Relaxed structures from a DFT study of the gas-phase oxidative addition CoCl2 + H2O → CoH(OH)Cl2

They can include metastable forms and fragments. Learned potentials proposed many of the starting structures.

A free molecule (2 Cl, 1 Co, 2 H and 1 O atoms, doublet), relaxed in ωB97X-D3(BJ):
6
pbc="F F F"
Co -0.143 -0.401 0.333
Cl 0.678 1.358 1.083
Cl 0.917 -2.058 1.036
H 0.968 -0.217 -0.51
O -1.308 0.256 -0.722
H -1.112 1.063 -1.219
